{"formula": "Ag2H6SeSO10", "sg": "P1, No. 1", "xc": "r2SCAN", "calculated direct gap E_g,dir [eV]": 2.324}
{"formula": "Sn3N4", "sg": "P31c", "xc": "HSE06@PBE", "calculated direct gap E_g,dir [eV]": 1.459, "expt.": "Sn3N4 (γ, spinel, Fd-3m): band gap 1.55 eV"}
{"formula": "cubic strontium zirconate", "xc": "LDA", "calculated direct gap E_g,dir [eV]": 3.554}
{"formula": "Cd2ZnS3", "sg": "P3m1, No. 156", "xc": "PW91", "calculated direct gap E_g,dir [eV]": 1.125}
{"formula": "Pb2ZrTiO6 (PZT 50/50)", "sg": "Pmm2, No. 25", "case": "[001], [100] shear strain component = +4.5%", "xc": "PBE", "calculated direct gap E_g,dir [eV]": 2.569}
{"formula": "TiGe", "sg": "F-43m, No. 216", "xc": "HSEsol", "calculated direct gap E_g,dir [eV]": 0.698}
{"formula": "Sc2InGa2N5", "sg": "Immm, No. 71", "case": "same cell size and shape as Sc2InAl2N5", "xc": "PBEsol", "calculated direct gap E_g,dir [eV]": 1.500}
{"formula": "InGaS2", "case": "sheet", "xc": "PBE0@PBE", "calculated direct gap E_g,dir [eV]": 3.789}
{"formula": "WSe3", "sg": "P4/ncc", "case": "-1.5% biaxial strain in the (001) plane", "xc": "r²SCAN+D3(BJ)", "calculated direct gap E_g,dir [eV]": 0.548}
{"formula": "GaTaC2", "sg": "P63mc, No. 186", "xc": "RPBE", "calculated direct gap E_g,dir [eV]": 1.359}
{"formula": "NaAuBr3", "sg": "C2/m, No. 12", "xc": "SCAN", "calculated direct gap E_g,dir [eV]": 0.462}
{"formula": "wurtzite zinc selenide", "sg": "P63mc, No. 186", "xc": "PBE0", "calculated direct gap E_g,dir [eV]": 2.699, "expt.": "band gap 2.8 eV (wurtzite, 0 K, direct)"}